Simulation summary

With rev-vdW-DF2, we obtain for a neutral Mo-on-Se antisite (site 2 of 5) in TaMo3S3Se5 (space group P3m1) (36-atom cell) a density of states within about 0.4 eV of the Fermi level of 0.350 states/eV per atom. With rMS-RPBEl, we obtain for the (110) surface of Mg2La8In (space group C2/m) (10.4 Å thick) (remark: doubtful: it includes the strain energy of another functional's geometry) a surface energy of 0.81 J/m².